With PET-OMat-S (machine-learned potential), we obtain for CuZn3O4 (C2/m) a mean atomic volume of 10.4 Å³/atom.